Calculations on MgAg2SnSe4 (I-42m) with HSEsol yield a calculated smallest direct gap of 0.915 eV.

Calculations on MgPdZn2 (P4/mmm) with HSE06 (remark: without LO-TO splitting) yield a highest zone-center phonon of 286 cm-1.

With PBEsol, we obtain for Ba2Ga2Al2Se5S3 (P1) a volume of 27 Å³/atom.

With PET-OMAD-S (machine-learned potential), we obtain for AgInSSe (Cc) a bulk modulus of 53 GPa.